{"formula": "layer of I adatoms on the (110) surface of RhAl with mixed Al-Rh termination", "case": "cell cross-section 1.01 nm^2", "xc": "rev-vdW-DF2", "Φ at 1.0 adsorbates per nm² [eV]": 4.95, "average Bader charge per adsorbate at a coverage of 1.0 nm⁻² [e]": -0.30, "Φ at 2.0 adsorbates per nm² [eV]": 4.97, "average Bader charge per adsorbate at a coverage of 2.0 nm⁻² [e]": -0.33, "Φ at 3.0 adsorbates per nm² [eV]": 4.81, "average Bader charge per adsorbate at a coverage of 3.0 nm⁻² [e]": -0.32}
{"formula": "Cu", "sg": "Fm-3m", "case": "freestanding 5.06 nm thick membrane with (110) surface orientation, made, number of atomic layers N = 40", "xc": "RPBE on rescaled r²SCAN geometries", "remark": "this method missed its lab check on elements' work functions", "work function Φ [eV]": 4.19}
{"formula": "NTa", "sg": "P-6m2", "case": "freestanding [10-10]-oriented nanowire, 0.57 nm in diameter,, 12-atom Ta6N6 repeat unit", "xc": "DFT-r2SCAN", "remark": "this method missed its lab check on elements' work functions; magnetic here, unlike the bulk, perhaps spuriously; not relaxed again in its lowest spin state; counted from a Fermi level inside its gap", "work function Φ [eV]": 3.57}
{"formula": "RhSi", "sg": "Pnma", "case": "freestanding 0.31 nm thick membrane with (010) surface orientation, made, number of atomic layers N = 2", "xc": "PBEsol on rescaled r²SCAN geometries", "remark": "this method missed its lab check on elements' work functions", "work function Φ [eV]": 4.93}
{"formula": "one Re atom on free-standing graphene with a Stone-Wales defect", "case": "where it lands, in a periodic sheet of 72 atoms", "xc": "r²SCAN+rVV10", "work function of the atom-bearing side [eV]": 4.27}
{"formula": "TaAs", "sg": "I41md", "case": "free-standing 0.69 nm thick (100) film, 4 atomic layers", "xc": "PBEsol on rescaled r²SCAN geometries", "remark": "this method missed its lab check on elements' work functions", "work function Φ [eV]": 4.80}
{"formula": "an adlayer of CH3 on Ru/Si-terminated CsCl-type RuSi(110)", "case": "0.97 nm² cell", "xc": "rev-vdW-DF2", "remark": "the surface itself rearranges; a forced packing, past saturation", "Φ at 11.3 adsorbates per nm² [eV]": 4.22, "average Bader charge per adsorbate at a coverage of 11.3 nm⁻² [e]": -0.51, "Φ at 12.3 adsorbates per nm² [eV]": 4.28, "average Bader charge per adsorbate at a coverage of 12.3 nm⁻² [e]": -0.51}
{"formula": "initially bare Pt(111), after adsorbing 5.0 Br per nm²", "case": "0.80 nm² cell", "xc": "rev-vdW-DF2//r²SCAN+rVV10", "remark": "r2SCAN+rVV10 missed its lab check on level shifts; r2SCAN+rVV10's magnetism here may be an artefact", "Φ [eV]": 5.24, "change in surface work function compared with the surface before modification [eV]": -0.68}
{"formula": "an adlayer of SiCl on Si/Ti-terminated C54-TiSi2(131) (axes a < b < c)", "case": "1.11 nm² cell", "xc": "rev-vdW-DF2", "remark": "at best metastable in rev-vdW-DF2", "Φ at 0.9 adsorbates per nm² [eV]": 4.71, "average Bader charge per adsorbate at a coverage of 0.9 nm⁻² [e]": -0.42, "Φ at 10.9 adsorbates per nm² [eV]": 5.55, "average Bader charge per adsorbate at a coverage of 10.9 nm⁻² [e]": -0.15}
{"formula": "bare Ru(0001)", "case": "inhibitor layer of 2,2,6,6-tetramethyl-3,5-heptanedione (enol) (bound by Hthd → C11H19O2* + ½ H2), 1.57 nm² cell, 0.6 molecules per nm²", "xc": "r²SCAN+rVV10", "Φ [eV]": 4.14}
{"formula": "Si adatom overlayer on Mo(110)", "case": "cell cross-section 1.12 nm^2", "xc": "rev-vdW-DF2", "Φ at 8.0 adsorbates per nm² [eV]": 5.05, "average Bader charge per adsorbate at a coverage of 8.0 nm⁻² [e]": -0.18, "Φ at 10.7 adsorbates per nm² [eV]": 5.19, "average Bader charge per adsorbate at a coverage of 10.7 nm⁻² [e]": -0.15, "Φ at 14.3 adsorbates per nm² [eV]": 4.97, "average Bader charge per adsorbate at a coverage of 14.3 nm⁻² [e]": -0.12}
{"formula": "C5H4Me adsorbate layer on the (111) facet of Ir", "case": "cell cross-section 1.61 nm^2", "xc": "rev-vdW-DF2", "remark": "a forced packing, past saturation", "Φ at 4.3 adsorbates per nm² [eV]": 3.75, "average Bader charge per adsorbate at a coverage of 4.3 nm⁻² [e]": -0.23}
{"formula": "pseudomorphic Re on Ag(111)", "case": "2 monolayers", "xc": "r²SCAN+rVV10", "Φ [eV]": 4.88, "shortest bond from the contact layer to a substrate Ag atom [Å]": 2.89, "net Bader charge per atom of the first layer [e]": 0.10, "size of the outermost atomic layer's Hirshfeld spin moment, per atom [μB]": 0.00, "d-band center of the topmost atomic layer (EF = 0) [eV]": -0.33}
{"formula": "CH3C adlayer on the Sc/Si-terminated ScSi(010) surface (c < a < b)", "case": "cell cross-section 1.16 nm^2", "xc": "rev-vdW-DF2", "Φ at 8.6 adsorbates per nm² [eV]": 2.98, "average Bader charge per adsorbate at a coverage of 8.6 nm⁻² [e]": -1.70}
{"formula": "Ta", "sg": "Im-3m", "case": "freestanding [100]-oriented nanowire, 1.32 nm in diameter,, 25-atom repeat unit", "xc": "DFT-r2SCAN", "remark": "this method missed its lab check on elements' work functions; magnetic here, unlike the bulk, perhaps spuriously", "work function Φ [eV]": 4.22}
{"formula": "pseudomorphic W overlayer on clean TiN(100)", "case": "3 atomic layers", "xc": "r²SCAN+rVV10", "Φ [eV]": 4.49, "shortest bond from the contact layer to a substrate N atom [Å]": 2.08, "net Bader charge per atom of the first layer [e]": 0.05, "size of the outermost atomic layer's Hirshfeld spin moment, per atom [μB]": 0.39, "d-band center of the topmost atomic layer (EF = 0) [eV]": 0.04}